Calculated properties

bare WC(0001), ending in W, ordered monolayer of the amine C10H6F17N (R-NH2 → RNH2*, R = 1H,1H,2H,2H-perfluorodecyl), 1-molecule cell, 3.42 molecules/nm²
functional: BEEF-vdW on rev-vdW-DF2 geometries
remark: this kind of calculation missed its lab check; such changes were mostly too negative
ΔWF upon coating: -1.24 eV

amorphous gallium-zinc oxide (2:1 Ga:Zn), O atom (bonded to 3 Ga; 2.45 Å from the defect) at an O vacancy holding one H (charge -1; as H on metal; the missing O was bonded to 2 Ga and 2 Zn; nearest metals Ga at 1.6 Å, Ga at 2.1 Å, Zn at 2.4 Å, Zn at 3.3 Å and Zn at 3.4 Å)
functional: HSE06 on r2SCAN geometries
remark: such values missed their lab check; a learned potential made the glass; metals trap two of the electrons; includes a lasting rearrangement of the glass
C_Q(¹⁷O): 5.28 MHz

loss of one H atom from adsorbed H2O2 to the Ir(111) surface, leaving OOH* and H*, at a CH2CHCH2 precoverage of 2.9 per nm², surface cell area 1.03 nm²
functional: optB88-vdW//rev-vdW-DF2
remark: the same calculation in rev-vdW-DF2 missed its lab check on clean surfaces' barriers
forward activation barrier from the adsorbed reactant: 0.58 eV

wurtzite Ga0.67Sc0.33N(0001) film sandwiched between Zr-terminated ZrN(111) electrodes under short-circuit conditions, monodomain film with 8 cation planes, chemically ordered with the minority cation in zigzag chains, lattice mismatch taken up by straining the rocksalt ZrN
functional: RPBE on r2SCAN+rVV10 geometries
remark: the same calculation in r2SCAN+rVV10 missed its lab check; an interface reacted; carriers spilled into the film in r2SCAN+rVV10, so barriers and fields reflect a pinned band edge, not the interface; includes any change in the interface's bonding
change in the interfacial barrier E_C − E_F on ferroelectric switching (P away from minus toward the electrode): -1.23 eV

amorphous gallium-zinc oxide (5:1 Ga:Zn), O atom (of a hydroxyl; neighbours Ga at 1.89 Å (which has 4 O), Zn at 2.02 Å (4 O), Zn at 2.20 Å (5 O); H at 1.007 Å; 1.01 Å from the defect) at interstitial H (charge +1; as a hydroxyl; nearest metals Ga at 2.4 Å, Zn at 2.5 Å, Zn at 2.5 Å, Ga at 2.6 Å and Ga at 2.8 Å), broadening = 1 eV, energy calibrated to expt. ZnO peak
functional: r2SCAN with half a core hole
remark: such values missed their lab check; a learned potential made the glass
oxygen K-edge photoabsorption onset (defined by σ reaching 0.25 Mb): 534.51 eV
O K-edge XAS centroid (528–548 eV): 540.65 eV
O K-edge XANES peak energy (peak 1 of 3): 536.2 eV
absorption peak position E_peak at the O K edge (peak 2 of 3): 539.2 eV
E_peak (O K-edge absorption, peak 3 of 3): 541.2 eV

amorphous SiO2 with 4.1 OH per nm², etch step (*O)SiF3 + HF(g) + NH3(g) → *OH + NH3(g) + SiF4(g) (HF breaking the last Si-O back bond, with NH3 as the proton's relay; once the site has reacted with 1 HF), at a site where one Si atom starts bonded to F at 1.56, F at 1.57, F at 1.57, O at 1.59 Å, 1.45 nm² cell
functional: ωB97M-V//r2SCAN+rVV10
remark: r2SCAN+rVV10 missed its lab check on barriers; a barrierless path may exist; a better way to the gas may need less; a higher saddle may lie on the way; one patch of a glass that a learned potential made; one site of one small amorphous model; the saddle covers only a later part of the step; the surface is metastable, as it has a lower form
overall activation barrier including product desorption (maximum energy increase from any state to a subsequent one): 1.56 eV

wurtzite AlN (P63mc), Ta on Al's site, charge +1, spin 1/2, about Cs symmetry
functional: hybrid DFT (HSE06)
combined contribution of all aluminum atoms to the net spin magnetisation: 0.11 electrons
combined contribution of all nitrogen atoms to the net spin magnetisation: 0.21 electrons
combined contribution of all tantalum atoms to the net spin magnetisation: 0.68 electrons

amorphous InGaZnO_x (In/Ga/Zn molar ratio 3/2/1), In atom (bonded to 5 O; 3.62 Å from the defect) at an O vacancy (charge 0; the missing O was bonded to 1 In, 1 Ga and 1 Zn; nearest metals Zn at 1.5 Å, Ga at 1.7 Å, In at 2.5 Å, In at 3.1 Å and Ga at 3.4 Å)
functional: HSE06 on r2SCAN geometries
remark: such values missed their lab check, which had only other elements; a learned potential made the glass
¹¹⁵In C_Q: 205 MHz

elementary step Ru(acac)2(CO)2(ads) → Ru(acac)(CO)2(ads) + acac(ads) on O-precovered Ru(10-15) (5.9 O/nm²), 1.69 nm² cell, acac: acetylacetonate
functional: rev-vdW-DF2
remark: this method missed its lab check on clean surfaces' barriers; the layer rearranges into a higher form than its reference, and a lower one may exist; the search may have missed a lower arrangement of the layer; DFT didn't follow the whole path
forward activation barrier from the adsorbed reactant: 1.17 eV
E_TS − E(gas-phase reactant): -0.82 eV

homogeneous gas-phase protolytic reaction between MoF5 and N2H4 producing Mo(NH2NH)F4 and HF
functional: ωB97X-D3(BJ)
first reactant's reacting Mo–F bond length: 1.81 Å
Mayer bond order (MBO) of the reactive Mo–F bond in the first reactant: 0.96
net charge on the Mo atom in reactant 1 by Hirshfeld partitioning: 1.08 e
R_H–N (reacting bond in reactant 2): 1.02 Å
Mayer bond order in reactant 2 of the H–N bond involved in the reaction: 0.99

a-HfO2 with 6.7 OH per nm², modified by swapping OH for Br at 6.7 per nm², recoil ejection of HfBr3 from the surface, 10.58 eV recoil along the outward surface normal applied to HfBr3 as a unit, bridging ligands included, 2 Hf-O and 1 Br-Hf surface bonds, Hf 2.07 Å beneath the topmost atom, 1.19 nm² supercell, T = 0 K, single MD trajectory
functional: r2SCAN molecular dynamics
remark: a learned potential made the glass
off-normal angle of the HfBr3O trajectory as it gets clear of the surface: 14 °
tangential translational energy of the HfBr3O fragment as it breaks free of the surface: 0.15 eV
rovibrational kinetic energy of HfBr3O as it clears the surface: 0.28 eV
total kinetic energy of the slab atoms at the moment the HfBr3O comes clear: 1.44 eV
displacement of the most displaced slab atom as the departing HfBr3O clears the surface: 0.81 Å

amorphous indium-gallium oxide (1:2 In:Ga), O atom (bonded to 1 In and 2 Ga; 3.83 Å from the defect) at interstitial H (charge -1; as H on metal; nearest metals Ga at 1.8 Å, In at 2.0 Å, In at 2.7 Å, Ga at 3.2 Å and In at 3.4 Å)
functional: HSE06 on r2SCAN geometries
remark: such values missed their lab check; a learned potential made the glass; usually not the lowest form at this charge; the sign means little, as η is near 1
C_Q(¹⁷O): 5.01 MHz